Relaxed structures from a DFT study of an extra O atom in amorphous Ru72B28

They can include metastable forms, forms that only their symmetry keeps from distorting, and reference structures, such as a clean host or a free molecule. Many lattices were held, and may come from another functional. Learned potentials proposed many of the starting structures, and made any amorphous part.

A cell of the glass with one added O atom (30 B, 1 O and 78 Ru atoms), relaxed in r2SCAN:
109
Lattice="10.6971 -0.0235 -0.1203 -0.0223 11.1491 0.125 -0.1191 0.1238 10.6524" pbc="T T T"
B 2.303 7.953 0.167
B 1.739 1.893 0.275
Ru 8.114 3.867 0.516
B 7.71 9.081 0.487
Ru 0.785 9.433 0.549
B 2.593 0.421 0.823
Ru 7.477 1.492 0.78
Ru 1.346 3.852 0.955
B 4.527 5.978 0.99
Ru 6.203 7.663 1.008
Ru 10.166 5.371 1.098
B 7.764 6.022 1.162
Ru 9.162 10.732 1.224
Ru 5.626 3.168 1.339
B 5.03 9.409 1.352
Ru 5.001 0.405 1.53
Ru 8.945 7.786 1.651
Ru 0.639 0.821 1.821
Ru 3.226 2.38 1.83
Ru 1.205 7.077 1.915
Ru 3.698 7.785 1.855
Ru 9.865 3.074 2.233
Ru 3.206 5.046 2.373
Ru 7.034 9.834 2.367
Ru 5.928 5.442 2.59
B 0.698 8.919 2.642
Ru 2.418 10.31 2.655
B 6.049 1.726 2.94
Ru 8.63 5.522 3.094
Ru 8.282 0.977 3.225
B 10.52 1.228 3.542
Ru 7.415 3.404 3.461
Ru 0.543 4.918 3.618
B 8.666 8.806 3.578
Ru 4.665 9.463 3.554
B 2.207 6.313 3.749
Ru 10.29 10.223 3.664
B 6.009 11.156 3.718
Ru 1.583 2.593 3.831
Ru 4.814 3.373 3.847
Ru 6.884 7.571 3.755
Ru 3.882 0.903 3.947
Ru 10.36 7.476 3.975
Ru 4.361 6.878 4.315
Ru 2.161 8.285 4.251
Ru 9.757 2.781 4.73
O 2.251 11.052 4.762
Ru 7.671 10.148 4.901
Ru 2.866 4.614 5.025
Ru 6.269 1.554 5.141
B 7.956 6.377 5.128
Ru 6.156 5.316 5.182
B 3.128 2.468 5.379
Ru 9.645 5.329 5.516
B 4.072 8.771 5.462
Ru 0.625 0.711 5.625
B 9.683 10.332 5.699
Ru 8.709 8.141 5.942
B 4.302 1.23 6.014
Ru 1.155 6.41 5.952
Ru 5.314 10.381 5.96
Ru 7.688 3.474 6.1
Ru 8.532 0.924 6.246
B 4.28 5.623 6.167
Ru 0.569 8.934 6.155
Ru 1.083 3.367 6.413
Ru 5.989 7.794 6.403
Ru 2.733 10.172 6.563
Ru 4.834 3.336 6.707
B 9.675 3.554 6.809
Ru 3.431 7.453 6.977
Ru 2.751 1.582 7.405
Ru 7.848 5.992 7.372
B 6.98 2.132 7.525
Ru 7.204 9.914 7.589
Ru 2.686 4.985 7.713
B 6.665 4.21 7.79
Ru 10.002 10.378 7.809
Ru 10.35 1.727 7.87
Ru 5.337 0.812 7.965
Ru 5.293 5.812 8.003
Ru 10.359 7.462 7.984
B 8.331 8.099 8.016
Ru -0.075 5.039 8.127
B 1.712 6.815 8.074
Ru 4.681 9.385 8.239
B 3.747 3.234 8.553
B 3.126 10.884 8.617
Ru 8.539 3.514 8.68
Ru 1.777 8.894 8.673
Ru 8.09 0.869 8.919
Ru 6.558 7.75 9.104
Ru 1.488 3.202 9.155
Ru 5.89 3.084 9.381
Ru 1.272 0.446 9.456
Ru 8.692 6.255 9.79
Ru 3.993 7.255 9.842
Ru 9.065 9.008 9.796
B 9.951 10.982 9.944
Ru 3.669 1.606 9.966
B 10.179 4.27 9.987
Ru 1.395 6.184 10.093
B 5.761 1.143 10.21
Ru 6.056 10.234 10.243
Ru 9.932 2.013 10.418
Ru 3.613 4.405 10.419
Ru 6.061 5.501 10.467
B 10.406 7.517 10.482
Ru 3.28 9.959 10.648

A cell of the glass after its guest was taken out (30 B and 78 Ru atoms), relaxed in r2SCAN:
108
Lattice="10.6971 -0.0235 -0.1203 -0.0223 11.1491 0.125 -0.1191 0.1238 10.6524" pbc="T T T"
B 2.297 7.946 0.156
B 1.735 1.904 0.28
Ru 8.112 3.857 0.529
B 7.692 9.086 0.479
Ru 0.787 9.436 0.483
B 2.617 0.458 0.79
Ru 7.492 1.471 0.816
Ru 1.353 3.853 0.968
B 4.528 5.954 0.975
Ru 6.199 7.66 1.017
Ru 10.157 5.357 1.12
B 7.756 6.011 1.175
B 5.017 9.403 1.333
Ru 9.215 10.687 1.282
Ru 5.637 3.164 1.356
Ru 4.976 0.384 1.536
Ru 8.919 7.784 1.655
Ru 3.692 7.766 1.84
Ru 0.695 0.813 1.864
Ru 3.234 2.38 1.867
Ru 1.185 7.088 1.915
Ru 9.897 3.051 2.236
Ru 3.192 5.062 2.388
Ru 7.04 9.843 2.369
Ru 2.504 10.223 2.488
Ru 5.915 5.441 2.586
B 0.714 8.958 2.593
B 6.013 1.701 2.941
Ru 8.615 5.517 3.117
Ru 8.344 0.966 3.242
Ru 7.422 3.395 3.445
Ru 4.663 9.446 3.541
B 10.575 1.201 3.633
Ru 0.545 4.92 3.646
B 8.708 8.836 3.558
Ru 6.888 7.582 3.749
Ru 10.391 10.231 3.725
B 5.978 11.145 3.711
Ru 1.583 2.534 3.833
B 2.186 6.337 3.768
Ru 4.812 3.334 3.853
Ru 3.799 0.788 3.993
Ru 10.366 7.494 3.976
Ru 2.152 8.361 4.238
Ru 4.336 6.876 4.311
Ru 9.761 2.808 4.726
Ru 7.704 10.144 4.888
Ru 2.863 4.581 5.018
Ru 6.27 1.532 5.107
Ru 6.137 5.305 5.17
B 7.924 6.384 5.152
B 3.092 2.39 5.358
B 4.061 8.784 5.44
Ru 9.633 5.364 5.531
B 9.688 10.314 5.736
Ru 0.599 0.767 5.778
Ru 1.167 6.432 5.929
Ru 5.356 10.368 5.946
B 4.25 1.144 6.007
Ru 8.713 8.135 5.952
Ru 7.686 3.473 6.095
Ru 8.544 0.925 6.241
B 4.259 5.627 6.159
Ru 0.601 8.986 6.154
Ru 1.077 3.367 6.403
Ru 6.004 7.786 6.407
Ru 2.776 10.269 6.434
Ru 4.845 3.314 6.691
B 9.668 3.571 6.81
Ru 3.42 7.482 6.952
Ru 2.748 1.597 7.421
Ru 7.834 5.99 7.388
B 6.955 2.15 7.526
Ru 7.228 9.906 7.591
Ru 2.679 5.005 7.7
B 6.649 4.199 7.774
Ru 9.998 10.401 7.844
Ru 10.305 1.762 7.904
Ru 5.323 0.812 7.961
Ru 5.276 5.802 7.993
Ru 10.381 7.477 7.966
B 8.333 8.089 8.022
Ru -0.069 5.045 8.124
B 1.722 6.839 8.072
Ru 4.681 9.385 8.211
B 3.757 3.264 8.546
B 3.072 10.868 8.546
Ru 1.796 8.946 8.637
Ru 8.531 3.537 8.696
Ru 8.064 0.898 8.934
Ru 6.543 7.747 9.102
Ru 1.494 3.222 9.16
Ru 1.266 0.474 9.446
Ru 5.897 3.076 9.383
Ru 8.709 6.264 9.806
Ru 3.986 7.254 9.839
Ru 9.052 9.001 9.802
Ru 3.67 1.622 9.957
B 10.188 4.277 9.988
B 9.93 10.998 9.966
Ru 1.381 6.175 10.097
B 5.762 1.148 10.232
Ru 6.037 10.239 10.228
Ru 3.616 4.395 10.427
Ru 9.928 1.998 10.463
Ru 6.062 5.499 10.462
B 10.41 7.524 10.493
Ru 3.284 9.942 10.599

A cell of the glass with one added O atom (30 B, 1 O and 78 Ru atoms), relaxed in r2SCAN:
109
Lattice="10.8599 0.0124 0.0647 0.0137 10.7329 0.0556 0.0645 0.054 10.8724" pbc="T T T"
Ru 2.904 6.662 0.112
B 3.455 0.644 0.174
Ru 10.777 10.257 0.241
B 1.927 10.411 0.238
Ru 6.511 2.717 0.399
Ru 4.963 4.992 0.447
Ru 10.383 2.513 0.571
Ru 0.326 7.744 0.667
Ru 3.738 2.637 0.785
B 1.548 3.197 0.78
Ru 8.549 4.337 0.987
Ru 0.369 4.963 0.952
Ru 6.963 6.595 1.28
B 8.454 2.183 1.541
B 3.497 8.111 1.674
Ru 5.754 8.892 1.673
B 6.425 4.572 1.835
B 3.236 5.171 1.792
Ru 1.519 1.371 1.948
Ru 9.08 8.965 1.872
Ru 6.985 0.481 1.998
B 5.446 2.064 2.184
Ru 1.943 9.394 2.195
Ru 4.116 0.324 2.251
Ru 9.741 0.675 2.347
Ru 9.409 6.385 2.478
Ru 1.862 6.702 2.535
Ru 4.592 6.664 2.656
Ru 1.973 3.892 2.83
B 0.158 8.222 2.766
Ru 4.629 3.944 3.006
B 7.558 5.35 2.963
Ru 7.309 3.07 3.129
Ru 10.028 3.446 3.078
B 0.296 5.286 3.124
B 3.229 2.107 3.188
B 3.947 8.875 3.272
Ru 7.128 7.569 3.712
B 0.267 1.43 3.768
B 9.222 8.026 3.949
B 7.226 1.046 4.028
Ru 5.752 9.919 4.078
Ru 2.228 0.323 4.249
Ru 8.32 9.954 4.184
Ru 10.876 9.748 4.265
Ru 5.149 1.694 4.389
Ru 5.95 5.436 4.607
Ru 0.053 6.969 4.554
Ru 2.33 8.327 4.627
Ru 3.212 5.548 4.715
Ru 8.582 5.231 4.803
Ru 9.143 1.651 4.914
Ru 4.82 7.744 5.05
Ru 2.786 2.925 5.148
Ru 0.604 4.395 5.064
B 7.809 3.318 5.313
O 6.506 2.929 5.758
B 1.74 6.586 5.847
Ru 0.526 1.622 6.049
Ru 7.021 0.635 6.071
Ru 8.752 7.415 6.194
Ru 4.239 10.316 6.167
B 4.144 1.734 6.299
B 10.244 5.72 6.313
Ru 6.798 8.913 6.316
B 2.541 0.891 6.367
B 4.63 6.052 6.397
Ru 1.427 9.805 6.46
Ru 4.692 3.989 6.643
Ru 9.664 9.84 6.594
B 1.084 3.435 6.829
Ru 9.458 3.689 6.777
Ru 6.844 5.725 7.024
Ru 0.301 7.441 7.236
B 5.473 7.422 7.196
Ru 3.126 7.902 7.16
Ru 2.256 5.19 7.346
Ru 9.04 1.362 7.609
Ru 6.972 3.136 7.721
Ru 2.805 2.501 7.863
Ru 5.278 1.09 8.035
Ru 9.264 5.822 8.222
Ru 0.256 0.095 8.444
Ru 5.174 9.232 8.396
Ru 2.939 10.604 8.487
Ru 4.511 5.818 8.613
Ru 7.489 7.641 8.62
Ru 7.518 10.222 8.574
Ru 0.407 3.56 8.76
B 2.538 6.708 8.82
Ru 9.73 8.839 9.133
B 6.983 1.723 9.313
Ru 4.983 3.417 9.323
B 3.657 7.995 9.29
Ru 8.767 3.281 9.4
Ru 1.482 8.658 9.386
Ru 0.677 6.126 9.494
B 3.889 1.602 9.6
B 10.297 1.655 9.562
Ru 7.014 5.205 9.671
Ru 2.553 4.275 9.968
Ru 1.72 1.637 10.093
B 9.926 4.83 10.161
Ru 5.565 7.454 10.349
Ru 5.806 0.233 10.531
Ru 8.484 0.836 10.597
Ru 9.123 6.822 10.678
Ru 7.629 9.011 10.773
Ru 3.738 9.373 10.887

A cell of the glass with one added O atom (30 B, 1 O and 78 Ru atoms), relaxed in r2SCAN:
109
Lattice="11.254 -0.0861 0.1112 -0.0839 10.5414 -0.0226 0.1088 -0.0216 10.7288" pbc="T T T"
B 4.972 4.36 0.102
Ru 10.684 6.688 0.098
B 5.785 7.354 0.092
Ru 2.939 3.531 0.193
Ru 6.929 3.493 0.198
Ru 7.915 7.349 0.251
Ru 6.105 9.554 0.299
Ru 4.645 1.344 0.449
O 9.553 2.038 0.656
Ru 2.094 0.848 0.918
B 2.607 7.667 0.907
B 8.115 5.225 1.071
Ru 0.796 9.032 1.133
Ru 1.668 5.763 1.256
B 7.93 10.099 1.405
Ru 10.816 0.687 1.574
Ru 6.117 5.844 1.588
B 8.735 2.396 1.683
Ru 4.538 7.869 1.743
Ru 9.495 8.712 1.666
Ru 10.107 4.686 1.846
Ru 6.948 1.296 1.916
Ru 0.948 3.173 2.064
Ru 5.001 3.489 2.081
B 10.923 6.646 2.158
B 2.865 4.157 2.265
Ru 3.988 10.163 2.477
Ru 6.938 8.568 2.679
B 5.078 1.455 2.821
Ru 7.714 3.932 2.817
Ru 8.615 6.586 2.756
Ru 2.242 7.849 3.028
Ru 3.043 1.978 3.057
Ru 3.931 5.761 3.184
Ru 1.434 10.326 3.236
Ru 9.864 2.47 3.483
Ru 8.691 10.463 3.456
Ru 10.999 8.195 3.629
B 10.81 0.486 3.664
Ru 0.595 5.78 3.684
B 5.726 4.542 3.797
B 0.168 3.764 4.084
Ru 6.436 6.531 4.238
Ru 6.029 0.071 4.265
Ru 4.354 8.288 4.342
Ru 2.353 3.969 4.452
Ru 5.146 2.611 4.632
Ru 9.558 4.878 4.614
Ru 0.895 1.832 4.74
Ru 7.633 1.977 4.679
Ru 8.688 7.989 4.947
B 6.604 8.665 4.915
Ru 3.484 0.35 4.98
B 9.748 1.134 5.169
Ru 2.508 6.515 5.283
Ru 1.753 8.911 5.429
Ru 10.607 9.839 5.585
Ru 7.102 4.214 5.71
Ru 4.514 4.936 5.678
B 7.979 6.133 5.659
Ru 11.019 6.818 5.946
Ru 7.839 10.28 5.984
Ru 0.31 4.335 6.259
B 2.507 4.678 6.519
B 4.105 7.695 6.492
Ru 5.333 9.392 6.544
B 11.004 1.304 6.571
Ru 3.454 2.553 6.57
Ru 9.354 2.676 6.668
Ru 6.028 1.46 6.802
Ru 1.671 0.487 6.944
B 5.438 3.47 6.933
Ru 6.113 6.707 6.924
B 8.245 7.306 6.997
B 9.282 8.81 6.982
B 1.609 7.38 7.057
B 3.912 0.514 7.17
Ru 9.235 5.258 7.195
Ru 0.274 8.812 7.717
B 7.944 1.311 7.81
B 5.103 5.033 7.836
Ru 3.282 6.358 7.896
Ru 2.954 9.066 7.907
Ru 9.767 0.253 7.959
Ru 0.399 2.255 8.342
Ru 7.403 3.473 8.255
Ru 0.393 6.048 8.266
Ru 2.284 3.912 8.422
Ru 7.359 9.467 8.38
B 10.531 4.028 8.451
B 7.267 7.321 8.611
Ru 9.361 7.586 8.783
Ru 5.067 0.035 8.925
Ru 4.943 3.114 8.993
Ru 5.147 8.034 8.958
Ru 2.86 1.47 9.086
Ru 9.371 2.454 9.467
Ru 6.351 5.58 9.459
Ru 0.623 10.482 9.598
Ru 7.109 1.19 9.814
B 1.974 5.483 9.822
Ru 1.786 7.643 9.784
Ru 9.026 5.031 9.859
B 10.796 8.674 10.229
Ru 0.325 4.121 10.296
Ru 9.006 9.899 10.269
B 1.177 2.192 10.452
Ru 3.985 6.168 10.538
Ru 3.557 9.497 10.695

A cell of the glass after its guest was taken out (30 B and 78 Ru atoms), relaxed in r2SCAN:
108
Lattice="11.254 -0.0861 0.1112 -0.0839 10.5414 -0.0226 0.1088 -0.0216 10.7288" pbc="T T T"
B 4.971 4.381 0.102
B 5.809 7.383 0.081
Ru 2.991 3.548 0.17
Ru 7.012 3.517 0.247
Ru 7.916 7.326 0.29
Ru 6.128 9.567 0.34
Ru 4.579 1.32 0.522
Ru 2.009 0.912 0.875
B 2.599 7.674 0.917
B 8.073 5.328 1.144
Ru 0.819 9.064 1.108
Ru 1.711 5.752 1.242
B 9.039 2.61 1.333
Ru 10.626 0.733 1.363
B 7.979 10.171 1.41
Ru 6.042 5.81 1.518
Ru 9.523 8.757 1.594
Ru 10.061 4.624 1.782
Ru 4.556 7.857 1.763
Ru 7.084 1.403 1.928
Ru 0.958 3.168 2.02
Ru 5.026 3.471 2.086
B 11.066 6.686 2.11
B 2.873 4.138 2.264
Ru 3.936 10.116 2.493
Ru 8.809 6.643 2.75
Ru 7.006 8.518 2.662
B 5.16 1.392 2.775
Ru 7.644 4.003 2.854
Ru 3.071 1.959 3.019
Ru 2.245 7.818 3.035
Ru 3.965 5.728 3.19
Ru 9.762 2.454 3.309
Ru 1.431 10.319 3.265
B 10.804 0.498 3.515
Ru 8.717 10.39 3.493
Ru 10.98 8.182 3.62
Ru 0.566 5.745 3.673
B 5.715 4.487 3.857
B 0.079 3.732 3.973
Ru 6.073 -0.021 4.16
Ru 6.517 6.443 4.183
Ru 2.358 3.928 4.419
Ru 4.351 8.26 4.38
Ru 5.185 2.533 4.638
Ru 9.525 4.855 4.641
Ru 0.803 1.828 4.663
Ru 7.661 1.933 4.684
Ru 3.495 0.363 4.979
Ru 8.688 7.959 4.967
B 6.576 8.601 4.954
B 9.787 1.152 5.108
Ru 2.461 6.465 5.297
Ru 1.756 8.9 5.428
Ru 10.608 9.86 5.568
Ru 4.502 4.881 5.675
B 7.938 6.091 5.728
Ru 7.111 4.13 5.81
Ru 11.003 6.801 5.94
Ru 7.816 10.248 5.98
Ru 0.333 4.369 6.167
B 11.012 1.346 6.544
B 2.513 4.631 6.504
B 3.991 7.784 6.496
Ru 5.298 9.473 6.532
Ru 3.476 2.542 6.555
Ru 9.403 2.716 6.599
Ru 1.663 0.511 6.923
Ru 6.09 1.507 6.927
Ru 6.042 6.746 6.873
B 5.443 3.489 7.006
B 8.222 7.285 7.01
B 9.276 8.822 6.981
B 1.6 7.379 7.068
B 3.902 0.543 7.205
Ru 9.297 5.257 7.23
Ru 0.244 8.803 7.696
Ru 9.774 0.318 7.941
B 7.995 1.333 7.878
B 5.067 5.063 7.854
Ru 3.298 6.366 7.89
Ru 2.921 9.098 7.93
Ru 0.421 6.005 8.25
Ru 0.369 2.3 8.332
Ru 7.597 3.425 8.374
Ru 2.294 3.893 8.416
Ru 7.346 9.572 8.387
B 10.323 3.885 8.558
B 7.217 7.371 8.555
Ru 9.309 7.614 8.791
Ru 5.043 0.059 8.961
Ru 5.039 3.096 9.031
Ru 5.159 8.067 8.96
Ru 2.864 1.48 9.149
Ru 6.38 5.586 9.435
Ru 0.595 10.492 9.551
B 2.041 5.468 9.801
Ru 1.786 7.621 9.779
Ru 7.076 1.223 9.912
Ru 9.056 5.005 9.943
Ru 9.479 2.321 9.995
B 10.766 8.693 10.229
Ru 0.352 4.121 10.315
Ru 8.999 10.041 10.265
Ru 4.008 6.204 10.506
B 0.634 2.035 10.55
Ru 3.522 9.471 10.723
Ru 10.806 6.684 10.818

A cell of the glass after its guest was taken out (30 B and 78 Ru atoms), relaxed in r2SCAN:
108
Lattice="11.254 -0.0861 0.1112 -0.0839 10.5414 -0.0226 0.1088 -0.0216 10.7288" pbc="T T T"
B 4.954 4.323 0.119
Ru 10.716 6.71 0.136
B 5.78 7.335 0.089
Ru 6.997 3.458 0.221
Ru 7.901 7.339 0.233
Ru 2.953 3.497 0.275
Ru 6.078 9.517 0.343
Ru 4.749 1.285 0.487
Ru 2.111 0.851 0.888
B 2.593 7.648 0.909
B 10.464 2.37 1.108
B 8.081 5.314 1.13
Ru 0.829 9.001 1.122
Ru 1.696 5.721 1.31
B 8.698 2.711 1.376
Ru 6.046 5.797 1.534
B 7.912 10.068 1.475
Ru 9.53 8.776 1.614
Ru 10.064 4.689 1.836
Ru 4.506 7.795 1.77
Ru 7.067 1.319 1.897
Ru 10.945 0.516 2.083
Ru 0.943 3.137 2.134
Ru 5.04 3.445 2.108
B 11.062 6.705 2.169
B 2.912 4.119 2.32
Ru 4.03 10.127 2.47
Ru 8.762 6.685 2.738
Ru 6.903 8.547 2.724
B 5.179 1.397 2.814
Ru 7.625 4.038 2.881
Ru 3.075 1.944 3.052
Ru 2.236 7.76 3.07
Ru 1.577 10.261 3.24
Ru 9.695 2.485 3.278
Ru 3.944 5.697 3.265
Ru 8.794 10.342 3.531
Ru 10.986 8.241 3.667
Ru 0.547 5.781 3.763
B 5.695 4.486 3.891
B 0.037 3.735 4.009
Ru 6.097 -0.003 4.229
Ru 6.506 6.437 4.214
Ru 4.383 8.226 4.36
Ru 0.701 1.726 4.496
Ru 2.312 3.89 4.478
Ru 9.486 4.934 4.632
Ru 7.672 1.923 4.677
Ru 5.155 2.542 4.657
Ru 3.547 0.326 4.963
Ru 8.697 7.939 4.994
B 6.628 8.595 4.961
B 9.792 1.152 5.058
Ru 2.434 6.454 5.364
Ru 1.708 8.893 5.404
Ru 10.591 9.845 5.634
Ru 4.492 4.886 5.746
Ru 7.099 4.117 5.788
B 7.911 6.101 5.764
Ru 7.837 10.269 6.015
Ru 0.3 4.443 6.141
Ru 11.027 6.941 6.095
B 10.995 1.34 6.477
B 4.082 7.69 6.503
Ru 5.364 9.389 6.533
Ru 3.47 2.523 6.612
Ru 9.397 2.723 6.582
B 2.486 4.604 6.569
Ru 1.655 0.536 6.766
Ru 6.039 1.49 6.886
Ru 6.084 6.67 6.948
B 5.473 3.502 7.049
B 3.957 0.474 7.144
B 8.229 7.323 7.053
B 9.319 8.845 7.053
Ru 9.244 5.245 7.244
B 1.519 7.431 7.194
B 7.95 1.319 7.727
B 4.998 5.033 7.947
Ru 3.252 6.334 7.907
Ru 0.329 9.031 7.9
Ru 2.959 9.066 7.864
Ru 9.742 0.376 8.001
Ru 0.33 2.292 8.261
Ru 7.562 3.383 8.351
Ru 0.388 5.903 8.356
Ru 7.395 9.319 8.359
Ru 2.29 3.841 8.492
B 10.34 3.865 8.548
B 7.313 7.223 8.657
Ru 9.434 7.562 8.803
Ru 5.091 -0.017 8.94
Ru 2.832 1.232 8.969
Ru 4.954 3.033 9.032
Ru 5.129 8.01 8.967
Ru 6.37 5.507 9.481
Ru 7.127 1.127 9.807
Ru 1.785 7.613 9.761
Ru 9.083 4.98 9.947
B 1.994 5.467 9.856
Ru 0.181 0.363 10.016
Ru 9.506 2.223 9.992
B 10.947 8.707 10.13
B 1.41 2.234 10.255
Ru 8.903 9.934 10.285
Ru 0.343 4.035 10.374
Ru 3.986 6.133 10.519
Ru 3.556 9.469 10.713

A cell of the glass after its guest was taken out (30 B and 78 Ru atoms), relaxed in r2SCAN:
108
Lattice="11.254 -0.0861 0.1112 -0.0839 10.5414 -0.0226 0.1088 -0.0216 10.7288" pbc="T T T"
B 4.936 4.27 0.081
B 5.757 7.281 0.094
Ru 6.99 3.379 0.199
Ru 10.722 6.709 0.151
Ru 7.907 7.287 0.164
Ru 2.926 3.505 0.282
Ru 6.092 9.457 0.277
Ru 4.878 1.295 0.465
Ru 2.149 0.857 0.897
B 2.604 7.669 0.91
B 10.465 2.318 1.077
B 8.089 5.202 1.055
Ru 0.839 8.986 1.143
B 8.684 2.585 1.337
Ru 1.644 5.728 1.353
B 7.954 10.053 1.404
Ru 6.103 5.819 1.595
Ru 9.488 8.655 1.735
Ru 4.507 7.81 1.771
Ru 10.087 4.75 1.877
Ru 7.097 1.273 1.953
Ru 10.988 0.486 2.142
Ru 0.92 3.111 2.115
Ru 5.012 3.479 2.083
B 10.873 6.762 2.229
B 2.882 4.133 2.333
Ru 4.084 10.182 2.443
Ru 8.476 6.557 2.736
Ru 6.882 8.638 2.724
B 5.171 1.464 2.799
Ru 7.633 3.968 2.852
Ru 3.065 1.979 3.069
Ru 2.227 7.768 3.084
Ru 9.713 2.479 3.236
Ru 1.648 10.272 3.239
Ru 3.903 5.72 3.277
Ru 8.811 10.382 3.526
Ru 11.065 8.366 3.703
B 5.68 4.551 3.849
Ru 0.482 5.875 3.802
B 0.052 3.761 3.986
Ru 6.066 0.085 4.301
Ru 6.4 6.532 4.258
Ru 4.358 8.262 4.352
Ru 0.685 1.73 4.494
Ru 2.261 3.931 4.485
Ru 5.136 2.619 4.629
Ru 9.47 4.866 4.602
Ru 7.681 1.971 4.676
Ru 8.707 7.974 4.939
B 6.649 8.664 4.931
Ru 3.559 0.356 4.961
B 9.773 1.175 5.066
Ru 2.395 6.484 5.392
Ru 1.74 8.933 5.433
Ru 7.076 4.191 5.743
B 7.94 6.135 5.676
Ru 10.593 9.871 5.676
Ru 4.476 4.949 5.775
Ru 7.856 10.29 6.019
Ru 0.259 4.464 6.157
Ru 10.986 7.035 6.194
B 10.958 1.342 6.505
B 4.104 7.659 6.509
Ru 5.382 9.351 6.54
Ru 3.46 2.55 6.611
Ru 9.377 2.729 6.608
B 2.454 4.62 6.579
Ru 1.666 0.583 6.739
Ru 5.978 1.46 6.765
B 5.471 3.505 7.016
Ru 6.133 6.683 6.989
B 8.277 7.348 6.987
B 3.963 0.481 7.148
B 9.328 8.872 7.052
Ru 9.138 5.234 7.236
B 1.5 7.474 7.269
B 7.839 1.26 7.725
B 4.995 5.025 7.948
Ru 3.233 6.33 7.915
Ru 0.383 9.144 7.915
Ru 3.004 9.099 7.88
Ru 9.666 0.39 8.097
Ru 0.336 2.259 8.274
Ru 7.485 3.287 8.315
Ru 7.418 9.123 8.339
Ru 0.388 5.866 8.379
Ru 2.292 3.833 8.505
B 10.416 3.89 8.482
B 7.509 6.998 8.635
Ru 9.573 7.511 8.744
Ru 5.194 0.013 8.916
Ru 2.845 1.213 8.965
Ru 4.889 2.993 8.983
Ru 5.119 7.986 8.979
Ru 6.354 5.446 9.491
Ru 1.779 7.635 9.757
Ru 7.332 0.999 9.898
Ru 9.505 2.346 9.948
Ru 9.112 4.99 9.899
B 1.978 5.481 9.879
Ru 0.119 0.4 10.093
B 11.063 8.705 10.103
B 1.42 2.217 10.26
Ru 8.97 9.676 10.275
Ru 0.358 4.03 10.389
Ru 3.971 6.105 10.557
Ru 3.586 9.51 10.678

A cell of the glass after its guest was taken out (30 B and 78 Ru atoms), relaxed in r2SCAN:
108
Lattice="11.254 -0.0861 0.1112 -0.0839 10.5414 -0.0226 0.1088 -0.0216 10.7288" pbc="T T T"
B 4.934 4.225 0.062
B 5.756 7.238 0.066
Ru 7.879 7.304 0.071
Ru 7.003 3.338 0.2
Ru 10.731 6.715 0.185
Ru 2.919 3.501 0.289
Ru 6.048 9.416 0.269
Ru 4.907 1.301 0.476
Ru 2.151 0.877 0.885
B 2.604 7.695 0.897
B 8.078 5.204 1.037
Ru 0.838 9.014 1.138
B 10.453 2.357 1.17
Ru 1.66 5.745 1.334
B 7.93 10.099 1.344
B 8.685 2.594 1.415
Ru 6.087 5.812 1.595
Ru 9.456 8.637 1.747
Ru 4.503 7.808 1.757
Ru 10.075 4.762 1.887
Ru 7.084 1.289 2.04
Ru 0.916 3.147 2.134
Ru 5.003 3.49 2.071
Ru 10.984 0.509 2.163
B 2.883 4.155 2.338
B 10.745 6.777 2.276
Ru 4.068 10.192 2.426
Ru 8.393 6.56 2.695
Ru 6.888 8.683 2.691
B 5.134 1.481 2.804
Ru 7.631 3.965 2.852
Ru 3.048 1.998 3.073
Ru 2.232 7.794 3.078
Ru 1.652 10.297 3.237
Ru 9.726 2.529 3.321
Ru 3.892 5.738 3.283
Ru 8.82 10.412 3.503
Ru 11.094 8.407 3.684
B 5.686 4.59 3.828
Ru 0.515 5.901 3.776
B 0.072 3.791 4.014
Ru 6.016 0.086 4.304
Ru 6.367 6.576 4.265
Ru 4.344 8.288 4.342
Ru 0.696 1.753 4.504
Ru 2.289 3.952 4.507
Ru 5.119 2.676 4.619
Ru 9.471 4.983 4.597
Ru 7.647 1.958 4.688
Ru 8.742 7.979 4.886
B 6.67 8.692 4.898
Ru 3.554 0.377 4.959
B 9.731 1.15 5.094
Ru 2.389 6.522 5.409
Ru 1.743 8.969 5.443
B 7.939 6.163 5.616
Ru 7.088 4.204 5.706
Ru 10.578 9.882 5.658
Ru 4.503 5.014 5.812
Ru 7.844 10.26 6
Ru 0.296 4.537 6.136
Ru 10.996 7.046 6.216
B 10.935 1.319 6.52
Ru 9.474 2.837 6.454
B 4.141 7.59 6.501
Ru 3.475 2.572 6.619
B 2.48 4.644 6.595
Ru 5.404 9.279 6.561
Ru 1.666 0.635 6.726
Ru 5.939 1.448 6.718
B 8.325 7.401 6.949
B 5.524 3.529 7.008
Ru 6.235 6.705 7.036
B 3.969 0.473 7.141
B 9.378 8.915 7.091
Ru 9.103 5.312 7.235
B 1.464 7.511 7.338
B 7.441 0.726 7.939
Ru 3.201 6.317 7.929
Ru 3.014 9.11 7.877
Ru 0.375 9.238 7.907
B 4.979 5.017 7.954
Ru 9.563 0.476 8.08
Ru 0.276 2.313 8.254
Ru 7.586 3.083 8.294
B 10.215 3.826 8.432
Ru 0.402 5.82 8.388
Ru 7.442 8.968 8.357
Ru 2.294 3.809 8.512
B 7.789 6.631 8.584
Ru 9.693 7.509 8.733
Ru 5.261 0.031 8.895
Ru 4.913 2.958 8.942
Ru 2.865 1.185 8.955
Ru 5.095 7.97 8.97
Ru 6.366 5.352 9.466
Ru 1.768 7.639 9.75
Ru 9.141 4.989 9.902
B 1.991 5.469 9.871
Ru 7.387 0.968 10.039
Ru 9.531 2.332 10.03
Ru 0.136 0.42 10.066
B 11.092 8.721 10.105
B 1.428 2.23 10.215
Ru 9.017 9.653 10.269
Ru 0.356 4.038 10.406
Ru 3.986 6.082 10.55
Ru 3.572 9.525 10.647
